compound  space group  method  energy difference ΔE with respect to the zincblende phase [meV per atom]
SiGe  P-6m2  DFT (PBEsol)  7.61